Calculated properties

## short-circuited Mo(110)/Pca2_1-Hf0.5Zr0.5O2(001)/Mo(110) heterostructure, 8 cation planes thick, ordered alloy, bcc Mo strained to fit the film, abrupt single-domain model, polarization counted from cubic fluorite, with Zr in place of all the outermost cations at its top interface, polarized toward the top interface, at the interface that the polarization points toward
r2SCAN+rVV10 results
remark: not checked against measurements
2D density of O(film)···Mo(electrode) close contacts: 8.8 per nm²
smallest interatomic separation between film-side O and electrode-side Mo: 2.10 Å
mean contact distance between the film's oxygen and the electrode's molybdenum atoms: 2.14 Å
2D density of Zr(film)···Mo(electrode) close contacts: 30.3 per nm²
smallest interatomic separation between film-side Zr and electrode-side Mo: 2.81 Å
mean contact distance between the film's zirconium and the electrode's molybdenum atoms: 3.30 Å